First-principles data

| compound | symmetry | system | theory | remark | result | measured |
|---|---|---|---|---|---|---|
| AlInSbBi | Pmm2, No. 25 | -1.6% isotropic strain within the (010) plane | PBE0 | doubtful: the run may have ended in a false, metastable or unconverged electronic or spin state | theoretical smallest direct gap 0.341 eV | - |
| RbVSe2 | I-4m2, No. 119 | - | hybrid DFT (HSE06) | - | formation energy -1.15 eV per atom | - |
| MgSiO3 | C2/m, No. 12 | - | G0W0+BSE | - | binding energy of the lowest direct exciton 0.951 eV; energy of the lowest bright exciton 7.149 eV; refractive index at 589 nm with excitons 1.655 | MgSiO3 (enstatite): refractive index = 1.65 (approximate average index) |
| MoS2 | R-3m, No. 166 | - | hybrid DFT (HSE06) | - | density of states within about 0.2 eV of the Fermi level 0.361 states/eV per atom; mean Fermi velocity 4.532 10⁵ m/s | - |